{"formula": "K3FeF6", "sg": "Fm-3m", "xc": "PBEsol", "formation energy [eV per atom]": -2.55}
{"formula": "bcc Ca", "xc": "PBEsol", "remark": "doubtful", "Drude plasma energy (mean over directions) [eV]": 3.174}
{"formula": "Cu₇TlO₄", "sg": "C2/m", "xc": "r2SCAN", "hole mass (harmonic mean over directions) [m_e]": 0.481}
{"formula": "VWO₄", "sg": "Cmmm", "case": "+0.5% biaxial strain in the (010) plane", "xc": "PBE", "net magnetic moment [μB per atom]": 0.36}